First-principles data

Q: What does DFT (PBEsol) give for NbVPt2 (space group P4/mmm) (remark: doubtful)?
A: The electronic density of states near the Fermi level (within about 0.4 eV) is 0.759 states/eV per atom.

Q: What does rMS-RPBEl give for Sc9Al3O2 (space group P-3m1) (remark: doubtful: it includes the strain energy of another functional's geometry)?
A: The formation enthalpy is -1.03 eV/atom.

Q: What does rev-vdW-DF2 give for La5AgSe8 (space group I-4) (remark: doubtful: it includes the strain energy of another functional's geometry)?
A: The formation enthalpy is -1.86 eV/atom.

Task: estimate the r2SCAN meta-GGA result for Mn4NbPtC2 (space group Immm).
Answer: electronic density of states near the Fermi level (within about 0.2 eV) 0.612 states/eV per atom, spin polarisation of the electronic states near the Fermi level -14.76 % and largest local magnetic moment (spin contribution) 1.541 μ_B